compound	system	method	remark	result
forward step Al(N(CH<sub>3</sub>)<sub>3</sub>)* → Al* + N(CH<sub>3</sub>)<sub>3</sub>* on the mixed Al/Sc-terminated Al<sub>3</sub>Sc(111) surface	-	r2SCAN+rVV10//rev-vdW-DF2	this method puts whole depositions too far uphill	energy change of the surface reaction, each species adsorbed on its own 0.16 eV
the reaction cyclo[C(CF3)CHC(CF3)OSiHO]* → cyclo[C(CF3)CHC(CF3)OSiO]* + H* on Ir(211)	-	r2SCAN+rVV10//rev-vdW-DF2	not checked against measurements	energy change of the surface reaction, each species adsorbed on its own -0.87 eV
MoOBr<sub>3</sub>* → MoBr<sub>3</sub>* + O* on Mo(321)	-	r2SCAN+rVV10//rev-vdW-DF2	this method puts whole depositions too far uphill	energy change of the surface reaction, each species adsorbed on its own 0.58 eV
α-cristobalite SiO2(101) with 4.9 single silanols per nm²	reaction OH* + aniline → NHPh* + H2O, 1.63 nm² cell	ωB97M-V//r2SCAN+rVV10	not checked against measurements	reaction energy with the products still adsorbed, referenced to the separated reactants 0.03 eV; reaction energy from the separated reactants to the separated products 0.59 eV; ΔE<sub>rxn</sub> (separated reactants → separated products, surface annealed) 0.12 eV; byproduct desorption energy, E<sub>des</sub> 0.55 eV
Cp_ad → CHCHCHCHCH_ad reaction on the (0001) face of Ru	-	rev-vdW-DF2	not checked against measurements	energy change of the surface reaction, each species adsorbed on its own -0.11 eV
a-Si<sub>3</sub>N<sub>4</sub> slab terminated by NH<sub>2</sub> (4.3 nm⁻²) and NH (4.3 nm⁻²)	reaction N-H* + MoO2Cl2 → N-MoO2Cl* + HCl at a full inhibitor layer of CF3C2H4SH (bound by CF3C2H4SH + NH2* → C3H4SF3* + NH3; 3.4 per nm²), 1.16 nm² cell	r2SCAN+rVV10	not checked against measurements; its edge-sharing tetrahedra may be unusually reactive; one patch of a glass that a learned potential made; the separated products may be too high; the slab has a lower form	reaction energy from the separated reactants to the separated products 0.90 eV
cyclo[C(CH<sub>2</sub>)CHCHCHCH](ads) + O(ads) → cyclo[C(CH)CHCHCHCH](ads) + OH(ads) on Rh(111)	-	RPBE//rev-vdW-DF2	not checked against measurements	energy change of the surface reaction, each species adsorbed on its own 0.88 eV
pristine C54-TiSi<sub>2</sub>(001)	reaction HfCl4 → HfCl3* + Cl* at a full inhibitor layer of acetylacetone (enol) (bound by Hacac → C5H7O2* + H*; 2.6 per nm²), 1.57 nm² cell	r2SCAN+rVV10	not checked against measurements; other bonds change too; the inhibitors move aside, over an unknown barrier; the slab has a lower form	reaction energy with the products still adsorbed, referenced to the separated reactants -0.03 eV